PET-OMat-S (machine-learned potential) run on Zr₆Al₂InN₃ (Cmcm, No. 63) finished: mean atomic volume = 17 Å^3/atom